Relaxed structures from a DFT study of Cl on O's site in Al2O3 (R-3c)

They can include metastable forms, forms that only their symmetry keeps from distorting, and reference structures, such as a clean host or a free molecule. Many lattices were held, and may come from another functional. Learned potentials proposed many of the starting structures, and made any amorphous part.

A supercell with the defect (32 Al, 1 Cl and 47 O atoms, charge +1), relaxed in r2SCAN:
80
Lattice="4.7596 8.2438 0 9.5191 0 0 4.7596 -2.7479 -8.6642" pbc="T T T"
Al 11.914 4.143 -8.452
Al 9.532 -0.012 -8.419
Al 14.297 -0.006 -8.43
Al 16.669 4.077 -8.439
O 17.475 5.532 -7.652
O 5.7 -1.383 -7.589
O 10.473 -1.433 -7.618
O 7.888 -0.117 -7.564
O 12.644 -0.139 -7.609
O 10.28 1.478 -7.582
O 15.008 1.483 -7.581
O 8.078 2.724 -7.57
O 12.859 2.793 -7.617
O 10.284 3.978 -7.583
O 15.026 4 -7.585
O 12.634 5.611 -7.585
Al 11.99 1.452 -6.862
Al 7.137 1.364 -6.735
Al 9.603 5.448 -6.75
Al 14.268 5.474 -6.748
Al 12.023 -1.646 -6.422
Al 7.13 -1.373 -6.265
Al 14.305 2.758 -6.257
Al 9.524 2.722 -6.24
O 4.047 -1.521 -5.45
O 8.744 -1.509 -5.382
Cl 11.093 -0.022 -5.416
O 6.395 0.111 -5.412
O 8.561 1.37 -5.381
O 13.345 1.384 -5.433
O 6.405 2.636 -5.407
O 11.186 2.629 -5.398
O 8.798 4.219 -5.42
O 13.548 4.229 -5.416
O 15.742 5.444 -5.449
O 10.981 5.491 -5.425
Al 4.735 -0.009 -4.591
Al 7.146 4.114 -4.567
Al 11.895 4.149 -4.575
Al 9.221 -0.029 -4.409
Al 7.056 1.422 -4.081
Al 9.512 5.489 -4.096
Al 14.265 5.476 -4.084
Al 11.921 1.491 -3.968
O 10.437 4.121 -3.251
O 7.853 5.398 -3.267
O 10.218 6.985 -3.261
O 3.277 0.024 -3.249
O 7.95 0.038 -3.181
O 5.442 1.277 -3.248
O 10.216 1.263 -3.221
O 7.85 2.873 -3.243
O 12.646 2.917 -3.215
O 5.68 4.129 -3.247
O 12.609 5.395 -3.246
O 14.939 6.981 -3.214
Al 4.771 2.771 -2.379
Al 9.505 2.76 -2.401
Al 7.122 6.874 -2.413
Al 11.855 6.856 -2.392
Al 4.748 0.007 -1.93
Al 9.523 -0.004 -1.854
Al 7.142 4.139 -1.933
Al 11.904 4.13 -1.912
O 1.659 -0.108 -1.075
O 6.398 -0.128 -1.088
O 4.033 1.494 -1.079
O 8.793 1.49 -1.084
O 6.219 2.756 -1.092
O 10.983 2.751 -1.079
O 4.039 4.011 -1.067
O 8.791 4.015 -1.088
O 6.417 5.613 -1.089
O 11.167 5.602 -1.084
O 8.596 6.876 -1.099
O 13.351 6.851 -1.079
Al 7.135 1.374 -0.312
Al 9.524 5.504 -0.255
Al 2.394 1.385 -0.234
Al 4.772 5.489 -0.237

A supercell with the defect (32 Al, 1 Cl and 47 O atoms, charge +1), relaxed in HSE06:
80
Lattice="4.7596 8.2438 0 9.5191 0 0 4.7596 -2.7479 -8.6642" pbc="T T T"
Al 11.914 4.144 -8.452
Al 9.532 -0.013 -8.416
Al 14.296 -0.007 -8.429
Al 16.67 4.076 -8.438
O 17.476 5.531 -7.651
O 5.7 -1.383 -7.589
O 10.474 -1.434 -7.617
O 7.888 -0.117 -7.564
O 12.644 -0.14 -7.609
O 10.281 1.478 -7.581
O 15.007 1.484 -7.58
O 8.079 2.723 -7.57
O 12.86 2.793 -7.617
O 10.285 3.977 -7.584
O 15.026 4 -7.585
O 12.634 5.611 -7.585
Al 11.991 1.452 -6.865
Al 9.605 5.447 -6.751
Al 7.137 1.364 -6.736
Al 14.268 5.474 -6.749
Al 12.025 -1.649 -6.421
Al 7.13 -1.372 -6.264
Al 14.305 2.758 -6.255
Al 9.525 2.721 -6.238
O 4.047 -1.522 -5.449
O 8.744 -1.509 -5.383
Cl 11.093 -0.022 -5.416
O 6.394 0.112 -5.412
O 8.56 1.37 -5.382
O 13.344 1.384 -5.433
O 6.405 2.636 -5.406
O 11.187 2.628 -5.398
O 8.799 4.219 -5.42
O 13.548 4.229 -5.416
O 15.742 5.444 -5.448
O 10.981 5.49 -5.425
Al 4.734 -0.009 -4.593
Al 7.146 4.114 -4.568
Al 11.895 4.149 -4.576
Al 9.218 -0.029 -4.41
Al 7.054 1.423 -4.08
Al 9.512 5.488 -4.095
Al 14.264 5.476 -4.082
Al 11.921 1.492 -3.965
O 10.438 4.12 -3.251
O 7.853 5.398 -3.267
O 10.217 6.985 -3.262
O 3.277 0.024 -3.25
O 7.949 0.038 -3.181
O 5.441 1.278 -3.247
O 10.215 1.262 -3.222
O 7.85 2.873 -3.243
O 12.647 2.917 -3.215
O 5.68 4.13 -3.247
O 12.609 5.395 -3.246
O 14.938 6.982 -3.214
Al 4.771 2.772 -2.379
Al 9.505 2.76 -2.403
Al 7.122 6.875 -2.415
Al 11.854 6.856 -2.394
Al 4.747 0.007 -1.929
Al 9.523 -0.004 -1.852
Al 7.143 4.139 -1.932
Al 11.904 4.13 -1.911
O 1.66 -0.108 -1.076
O 6.398 -0.128 -1.088
O 4.033 1.494 -1.079
O 8.793 1.49 -1.084
O 6.219 2.757 -1.091
O 10.983 2.75 -1.079
O 4.039 4.01 -1.067
O 8.791 4.015 -1.088
O 6.418 5.614 -1.089
O 11.168 5.602 -1.084
O 8.596 6.877 -1.1
O 13.351 6.851 -1.079
Al 7.134 1.374 -0.314
Al 9.524 5.504 -0.256
Al 2.394 1.385 -0.235
Al 4.773 5.488 -0.238

A supercell with the defect (32 Al, 1 Cl and 47 O atoms, charge +1), relaxed in PBEsol:
80
Lattice="4.7596 8.2438 0 9.5191 0 0 4.7596 -2.7479 -8.6642" pbc="T T T"
Al 11.913 4.143 -8.451
Al 9.533 -0.014 -8.414
Al 14.295 -0.006 -8.428
Al 16.668 4.076 -8.437
O 17.48 5.534 -7.66
O 5.7 -1.381 -7.589
O 10.474 -1.434 -7.617
O 7.887 -0.118 -7.563
O 12.641 -0.142 -7.606
O 10.278 1.478 -7.58
O 15.005 1.485 -7.58
O 8.079 2.724 -7.57
O 12.862 2.796 -7.615
O 10.284 3.974 -7.583
O 15.026 4.001 -7.584
O 12.632 5.613 -7.585
Al 11.988 1.451 -6.863
Al 9.604 5.448 -6.753
Al 7.136 1.365 -6.737
Al 14.267 5.476 -6.749
Al 12.024 -1.646 -6.422
Al 7.13 -1.372 -6.263
Al 14.303 2.758 -6.254
Al 9.525 2.721 -6.238
O 4.048 -1.521 -5.449
O 8.747 -1.51 -5.384
Cl 11.093 -0.022 -5.416
O 6.397 0.113 -5.41
O 8.56 1.371 -5.382
O 13.341 1.383 -5.431
O 6.406 2.635 -5.408
O 11.188 2.625 -5.4
O 8.799 4.222 -5.422
O 13.548 4.23 -5.416
O 15.739 5.446 -5.447
O 10.981 5.491 -5.424
Al 4.734 -0.009 -4.593
Al 7.146 4.115 -4.569
Al 11.896 4.148 -4.577
Al 9.22 -0.028 -4.409
Al 7.055 1.423 -4.078
Al 9.513 5.489 -4.095
Al 14.267 5.476 -4.083
Al 11.922 1.49 -3.968
O 3.278 0.022 -3.251
O 10.44 4.12 -3.252
O 7.853 5.397 -3.268
O 10.217 6.986 -3.261
O 7.949 0.043 -3.173
O 5.439 1.276 -3.248
O 10.215 1.258 -3.224
O 7.851 2.874 -3.243
O 12.648 2.921 -3.217
O 5.682 4.129 -3.247
O 12.61 5.395 -3.247
O 14.938 6.982 -3.215
Al 4.772 2.771 -2.38
Al 9.506 2.759 -2.404
Al 7.121 6.875 -2.417
Al 11.855 6.854 -2.394
Al 4.747 0.006 -1.928
Al 9.521 -0.005 -1.852
Al 7.143 4.139 -1.931
Al 11.904 4.129 -1.91
O 1.66 -0.108 -1.077
O 6.397 -0.131 -1.085
O 4.034 1.495 -1.08
O 8.795 1.493 -1.084
O 6.219 2.757 -1.09
O 10.982 2.75 -1.081
O 4.039 4.008 -1.067
O 8.791 4.014 -1.086
O 6.418 5.614 -1.089
O 11.167 5.601 -1.084
O 13.349 6.848 -1.082
O 8.594 6.875 -1.1
Al 7.135 1.372 -0.315
Al 9.524 5.504 -0.256
Al 2.393 1.386 -0.237
Al 4.772 5.488 -0.239

A supercell with the defect (32 Al, 1 Cl and 47 O atoms, charge +1), relaxed in RPBE:
80
Lattice="4.7596 8.2438 0 9.5191 0 0 4.7596 -2.7479 -8.6642" pbc="T T T"
Al 11.913 4.143 -8.451
Al 9.532 -0.013 -8.414
Al 14.295 -0.005 -8.428
Al 16.668 4.076 -8.437
O 17.481 5.531 -7.658
O 5.696 -1.381 -7.589
O 10.469 -1.433 -7.617
O 7.889 -0.114 -7.563
O 12.643 -0.138 -7.606
O 10.28 1.474 -7.58
O 15.007 1.481 -7.58
O 8.075 2.724 -7.57
O 12.857 2.795 -7.614
O 10.286 3.978 -7.583
O 15.028 4.004 -7.584
O 12.634 5.61 -7.585
Al 11.988 1.45 -6.862
Al 9.604 5.448 -6.752
Al 7.137 1.365 -6.737
Al 14.267 5.475 -6.749
Al 12.025 -1.646 -6.422
Al 7.13 -1.371 -6.263
Al 14.303 2.758 -6.254
Al 9.525 2.721 -6.239
O 4.046 -1.516 -5.449
O 8.746 -1.507 -5.385
Cl 11.092 -0.024 -5.416
O 6.395 0.109 -5.41
O 8.565 1.371 -5.382
O 13.345 1.383 -5.431
O 6.405 2.639 -5.408
O 11.186 2.629 -5.4
O 8.797 4.218 -5.422
O 13.546 4.226 -5.416
O 15.743 5.446 -5.446
O 10.984 5.492 -5.424
Al 4.733 -0.009 -4.593
Al 7.147 4.115 -4.569
Al 11.896 4.148 -4.577
Al 9.221 -0.027 -4.409
Al 7.055 1.423 -4.079
Al 9.513 5.489 -4.095
Al 14.267 5.476 -4.083
Al 11.921 1.489 -3.969
O 3.274 0.022 -3.251
O 10.436 4.12 -3.252
O 7.855 5.401 -3.268
O 10.22 6.983 -3.261
O 7.946 0.042 -3.174
O 5.441 1.279 -3.248
O 10.218 1.262 -3.225
O 7.854 2.87 -3.243
O 12.65 2.916 -3.217
O 5.678 4.128 -3.247
O 12.612 5.398 -3.247
O 14.941 6.978 -3.214
Al 4.772 2.771 -2.38
Al 9.506 2.759 -2.404
Al 7.121 6.875 -2.417
Al 11.855 6.854 -2.394
Al 4.747 0.006 -1.928
Al 9.521 -0.005 -1.852
Al 7.143 4.139 -1.931
Al 11.904 4.129 -1.911
O 1.658 -0.104 -1.077
O 6.395 -0.127 -1.085
O 4.032 1.491 -1.08
O 8.793 1.49 -1.084
O 6.223 2.757 -1.09
O 10.986 2.75 -1.081
O 4.037 4.012 -1.067
O 8.789 4.017 -1.086
O 6.416 5.611 -1.088
O 11.165 5.598 -1.084
O 13.353 6.848 -1.082
O 8.598 6.875 -1.1
Al 7.135 1.373 -0.315
Al 9.524 5.504 -0.256
Al 2.393 1.386 -0.237
Al 4.772 5.488 -0.239
